Simulation summary

Within PBEsol+DMFT, substitutional vanadium on the Mo site in Fe1 Mo1 O4 (F-43m, cubic) (1 in 4) is found to have a largest local d moment surviving at long times in the paramagnet of 3.982 μ_B and a maximum instantaneous local moment of a d shell of 4.040 μ_B.
Within PET-OMat-S (machine-learned potential), ordered Sr<sub>2</sub>GaSi<sub>0.5</sub>Ge<sub>0.5</sub>N (Pm, monoclinic) is found to have a heat of formation of -0.64 eV atom⁻¹.
Co2 Cr1 Ir1 (Cmcm, orthorhombic) was studied in DFT-PBEsol, where its lowest zone-center optical phonon frequency (negative if imaginary) equals 108.7 cm⁻¹.
Within r²SCAN+rVV10, ordered In<sub>0.75</sub>Ga<sub>0.125</sub>Al<sub>0.125</sub>P (R3m, rhombohedral) is found to have a computed largest eigenvalue gap in the neighborhood of the Fermi level of 1.034 eV and a computed energy gap between occupied and unoccupied states of 1.034 eV.